First-principles data

Calculations on FeCoB2 (space group P21/m) (+1.2% shear strain between [100] and [010]) with MACE-MPA-0 (machine-learned potential) yield an energy relative to the unstrained cell of 0.766 meV/atom and a shear stress of 2.639 GPa.
With PET-MAD-S 1.6 (machine-learned potential), we obtain for Li5TaO5 (space group C2/m) (+0.8% uniaxial strain along [100]) an energy relative to the unstrained cell of 0.300 meV/atom and a uniaxial stress, positive in tension of 1.238 GPa.
Calculations on HfZr2S6 (space group P-3m1) (-4.5% biaxial strain in the (0001) plane) with PBEsol yield an energy relative to the unstrained cell of 34.85 meV/atom and a mean in-plane stress, positive in tension of -2.434 GPa.
Calculations on In2Al3P5 (space group Imm2) (+2% biaxial strain in the (100) plane) with GFN1-xTB (tight binding) yield an energy relative to the unstrained cell of 7.481 meV/atom and a mean in-plane stress, positive in tension of 2.537 GPa.
Calculations on α-quartz SiO2 (+2% biaxial strain in the (0001) plane) with r²SCAN+D3(BJ)-ATM yield an energy relative to the unstrained cell of 2.888 meV/atom and a mean in-plane stress, positive in tension of 1.752 GPa.
With rVV10, we obtain for WMoTe4 (space group P21/m) (-2.4% biaxial strain in the (001) plane) (remark: doubtful) an energy relative to the unstrained cell of 13.71 meV/atom.
Calculations on rock-salt LiCl (space group Fm-3m) (+3% biaxial strain in the (111) plane) with LDA yield an energy relative to the unstrained cell of 6.958 meV/atom and a mean in-plane stress, positive in tension of 2.314 GPa.
Calculations on Mg3Zn5S7Se (space group P3m1) (+2% biaxial strain in the (11-20) plane) with PBEsol yield an energy relative to the unstrained cell of 5.645 meV/atom and a mean in-plane stress, positive in tension of 2.282 GPa.
Calculations on CdHgAsI (space group R3m) (+2.25% biaxial strain in the (11-20) plane) with PBEsol yield an energy relative to the unstrained cell of 4.358 meV/atom and a mean in-plane stress, positive in tension of 0.955 GPa.
Calculations on Fe3NiB4 (space group Cm) (+0.5% uniaxial strain along [100]) with MACE-MPA-0 (machine-learned potential) yield an energy relative to the unstrained cell of 0.132 meV/atom and a uniaxial stress, positive in tension of 1.111 GPa.
With MACE-MPA-0 (machine-learned potential), we obtain for MnFeNi6 (space group P4/mmm) (+1% biaxial strain in the (001) plane) an energy relative to the unstrained cell of 1.817 meV/atom and a mean in-plane stress, positive in tension of 2.518 GPa.
With PBEsol, we obtain for Pb4SnSe5 (space group I4/mmm) (+1.6% biaxial strain in the (001) plane, other dimensions held) an energy relative to the unstrained cell of 6.140 meV/atom and a mean in-plane stress, positive in tension of 2.128 GPa.